With r²SCAN+U, we obtain for triclinic NaMnSbO3 (space group No. 2) a largest atomic moment of 3.98 μB, a magnetisation of 0.00 T and a lead of parallel spins over the best other order of -19.2 meV per magnetic atom.
With DFT (r2SCAN), we obtain for rock-salt LuTe (space group Fm-3m) a bulk modulus of 72 GPa.
Calculations on orthorhombic LaAuO2 (space group No. 57) with hybrid DFT (HSE06) yield a calculated least direct gap of 0.97 eV.
With hybrid DFT (HSE06), we obtain for cubic NaPb2IO6 (space group No. 225) a calculated least direct gap of 4.27 eV.